formula; space group; theory; remark; result; experiment
Rb2S2O3·H2O; C2/m; r²SCAN; -; density 3.03 g/cm³; -
C5H12BaCl2O11P2; C2/m; r2SCAN+rVV10; -; density 2.33 g/cm³; -
Ca2In9Ga; P4/mmm; r²SCAN; -; "density 6.46 g/cm³; hydrostatic bulk modulus 42.3 GPa"; -
BaAu4SnSb2; P4/mmm; r2SCAN+rVV10; -; density 10.7 g/cm³; -
SrPt2InGe; P4/nmm; r²SCAN; -; density 10.4 g/cm³; -
Ag7RhF12; R-3; r²SCAN; -; density 6.06 g/cm³; -
Sr2NF; R3m; r²SCAN; elastically unstable; density 4.54 g/cm³; -
hexagonal Laves phase ZrV2; -; r²SCAN; elastically unstable; density 6.28 g/cm³; ZrV2 (Fd-3m): density 6.4 g/cm³
LaNi2GaSn; P4/nmm; r²SCAN; -; density 7.80 g/cm³; -
rock-salt neptunium bismuthide; -; r2SCAN+rVV10; -; density 11.1 g/cm³; -
rhombohedral trimethylindium (C3H9In); -; r2SCAN+rVV10; -; density 1.85 g/cm³; -
Sb3O7; Imma; r²SCAN; -; density 5.82 g/cm³; -
Y2BiF11; Ibam; r²SCAN; -; density 4.56 g/cm³; -
V2O5; Cmcm; r2SCAN+rVV10; elastically unstable; density 3.09 g/cm³; V2O5 (orthorhombic, Pmmn): density 3.35 g/cm³
GeTaF7; P2_1/m; r2SCAN+rVV10; -; density 5.53 g/cm³; -
Sr2MgN2; Ibam; r²SCAN; elastically unstable; density 4.43 g/cm³; -